Computed values

Q: What does DFT (PBEsol) give for a neutral iron-on-cobalt antisite defect (Fe_Co) in BaFeCoP2 (I-4m2, No. 119) (supercell size: 25 atoms)?
A: The density of states within about 0.4 eV of the Fermi level is 0.501 states/eV per atom.

Q: What does mBEEF give for a neutral sulfur-on-selenium antisite defect (S_Se) (site 3 of 7) in Sn2Pt3S3Se7 (P3m1, No. 156) (supercell size: 45 atoms)?
A: The density of states within about 0.4 eV of the Fermi level is 0.103 states/eV per atom.

Task: estimate the HSE06 hybrid DFT result for a neutral missing palladium atom (v_Pd) (site 2 of 4) in YZr2Pd9 (P4/mmm, No. 123) (supercell size: 24 atoms).
Answer: density of states within about 0.4 eV of the Fermi level 0.111 states/eV per atom

Q: What does r2SCAN meta-GGA give for La2Ni2Ga (C2/c, No. 15)?
A: The density of states within about 0.4 eV of the Fermi level is 0.694 states/eV per atom.

Task: estimate the DFT-LDA result for Y5Ge6 (Cmmm, No. 65).
Answer: density of states within about 0.4 eV of the Fermi level 0.464 states/eV per atom

Task: estimate the rev-vdW-DF2 result for HfNi2Si3 (C2/m).
Answer: density of states within about 0.4 eV of the Fermi level 0.350 states/eV per atom

Task: estimate the DFT (PBEsol) result for a neutral cobalt-on-vanadium antisite defect (Co_V) in ZrVCo4 (F-43m, No. 216) (supercell size: 24 atoms) (remark: doubtful).
Answer: density of states within about 0.4 eV of the Fermi level 1.533 states/eV per atom, spin polarisation near the Fermi level -38.40 %, net spin moment of the cell 10.71 μB and largest spin moment on one atom 1.597 μB

Task: estimate the HSEsol result for a neutral missing hafnium atom (v_Hf) in HfZrTaSi6 (P2, No. 3) (supercell size: 36 atoms).
Answer: density of states within about 0.4 eV of the Fermi level 0.261 states/eV per atom

Q: What does HSE06 hybrid DFT give for a neutral zinc-on-magnesium antisite defect (Zn_Mg) in MgLaZn2In (I-4m2, No. 119) (supercell size: 25 atoms)?
A: The density of states within about 0.4 eV of the Fermi level is 0.431 states/eV per atom.

Q: What does DFT (PBEsol) give for Hf substituting for Sc in ScRhAu2 (P4/mmm) (1 in 8)?
A: The density of states within about 0.4 eV of the Fermi level is 0.236 states/eV per atom.

Task: estimate the DFT-LDA result for Sb substituting for Cu in Ba2CuZnO4 (P4/mmm) (1 in 4).
Answer: density of states within about 0.4 eV of the Fermi level 0.250 states/eV per atom

Task: estimate the r2SCAN meta-GGA result for a substitutional palladium impurity at the silver site (Pd_Ag) (site 2 of 3) in Ag3Cu5 (P4mm, No. 99) (substituted fraction x = 1/12).
Answer: density of states within about 0.4 eV of the Fermi level 0.284 states/eV per atom

Task: estimate the r2SCAN meta-GGA result for a substitutional platinum impurity at the silicon site (Pt_Si) in Ti5Si3 (P63/mcm, No. 193) (substituted fraction x = 1/12).
Answer: density of states within about 0.4 eV of the Fermi level 0.714 states/eV per atom

Task: estimate the r2SCAN+SOC result for a substitutional indium impurity at the tin site (In_Sn) in YScPd4Sn2 (R-3m, No. 166) (substituted fraction x = 1/8).
Answer: density of states within about 0.4 eV of the Fermi level 0.468 states/eV per atom

Task: estimate the DFT (PBEsol) result for a substitutional cadmium impurity at the palladium site (Cd_Pd) (site 4 of 5) in Mg3Pd12Ga (P4/mmm, No. 123) (substituted fraction x = 1/24).
Answer: density of states within about 0.4 eV of the Fermi level 0.754 states/eV per atom

Task: estimate the DFT (PBEsol) result for a neutral Al-on-Zr antisite (14-fold site) in Zr6FeAl2 (P-62m) (27-atom cell).
Answer: density of states within about 0.4 eV of the Fermi level 0.999 states/eV per atom